Computed values

Br3ClCs2Ge (space group Immm, No. 71), -3% biaxial strain in the (001) plane, other dimensions held / vdW-DF-C09 / average electron effective mass: 0.16 m0
C2H6N10O2 (space group P-1, No. 2) / r²SCAN+D3(BJ) (remark: doubtful) / average electron effective mass: 4.51 m0
C12H8AgN5Se3 (space group C2, No. 5) / vdW-DF (remark: doubtful) / average electron effective mass: 0.66 m0
YGeTaO6 (space group P-31c) / DFT-PBEsol / average electron effective mass: 0.99 m0
Nb2Re2S7Te (space group Pm, No. 6) / rev-vdW-DF2 / average electron effective mass: 1.45 m0
boron antimonide (space group P4_2/mnm, No. 136), +2.4% shear strain between [110] and [001] / DFT-r2SCAN / average electron effective mass: 0.36 m0
cesium manganese bromide (space group P6_3/mmc, No. 194), +1% biaxial strain in the (0001) plane / PBEsol+U (remark: not the ground state) / average electron effective mass: 1.36 m0
Ba3Hf2S7 (space group I4/mmm), +2.4% shear strain between [110] and [001] / DFT-r2SCAN / average electron effective mass: 0.28 m0
AuCNO (space group Cmcm, No. 63), at 8 GPa / r²SCAN+D3(BJ) (remark: doubtful) / average electron effective mass: 0.18 m0
C6H8N10O10 (space group P-1), at 6 GPa / r²SCAN+D3(BJ) (remark: doubtful) / average electron effective mass: 4.78 m0
gamma-Ba4O9Ta2 (space group P6_3/m, No. 176), at 12 GPa / DFT (LDA) (remark: doubtful) / average electron effective mass: 0.99 m0
cadmium diphosphide (space group Pna2_1, No. 33), +2% biaxial strain in the (100) plane / DFT-PBEsol / average electron effective mass: 0.54 m0